Calculated properties

Within r²SCAN, rhombohedral BBiO$_{3}$ in No. 167 is found to have a CBM effective mass of 0.88 m_e.
orthorhombic La$_{2}$Pd$_{6}$Si in No. 71 was studied in r²SCAN (remark: elastically unstable), where its calculated density equals 9.25 g cm⁻³.
Within r2SCAN+rVV10, K3NpPu3S8 in R-3m is found to have a calculated E$_{gap}$ of 0.41 eV.
Within r²SCAN, monoclinic PdRuY$_{4}$ in No. 15 is found to have a mean atomic volume of 25.6 Å3/atom.
orthorhombic MoNiPd in No. 44 was studied in r²SCAN, where its calculated E$_{gap}$ equals 0.00 eV.
Within r²SCAN, tetragonal Ca$_{2}$Ge$_{4}$MgPd$_{3}$ in No. 115 is found to have a bulk modulus B$_{0}$ of 86 GPa.
Within r²SCAN, SrAgAu2Ge in Imm2 is found to have a principal EFG component V$_{zz}$ at the Ge site of 2.85 ×10²¹ V/m², a Ge-site field-gradient asymmetry parameter of 0.44, an abs(C$_{Q}$) for Ge of 13.5 MHz and a highest pure quadrupole resonance frequency of germanium of 2.22 MHz.
tetragonal MgOScY$_{2}$ in No. 123 was studied in r²SCAN, where its volume-specific absorption cross-section σ$_{abs}$/V of a small sphere in H₂O (400–700 nm) equals 21 μm²/μm³ and its volume-specific absorption cross-section σ$_{abs}$/V of a small sphere in H₂O (700–1350 nm) equals 6.3 μm²/μm³.
Within r²SCAN, orthorhombic FeKS$_{3}$U in No. 63 is found to have a bulk modulus B$_{0}$ of 31 GPa.
Within r²SCAN, Y5Ir2Sb in I4/mcm is found to have a DOS at the Fermi level (SOC included) of 0.74 per eV per atom.
Within r²SCAN, monoclinic CdCu$_{2}$GeS$_{3}$Te in No. 8 is found to have a bulk modulus B$_{0}$ of 68 GPa.
Within r2SCAN+U, monoclinic Ag$_{5}$Cr$_{2}$F$_{12}$ in No. 12 is found to have an average QTAIM atomic volume of Ag of 18.5 Å3, an average QTAIM atomic volume of Cr of 7.7 Å3 and an average QTAIM atomic volume of F of 13.6 Å3.
monoclinic Ag$_{3}$F$_{9}$Ti in No. 9 was studied in r²SCAN, where its effective electron mass in the c direction equals 3.7 m_e and its b-axis electron effective mass equals 8.0 m_e.
Within r2SCAN+rVV10, monoclinic C$_{7}$H$_{11}$CuI$_{2}$N$_{2}$ in No. 12 is found to have a formation enthalpy of -0.18 eV per atom.
rhombohedral Co$_{8}$MnSc$_{3}$ in No. 160 was studied in r²SCAN, where its Mn local moment equals 3.85 μB.
Within r2SCAN+rVV10, triclinic C$_{26}$H$_{22}$N$_{4}$O$_{10}$Zn$_{2}$ in No. 2 is found to have a mean atomic volume of 9.6 Å3/atom.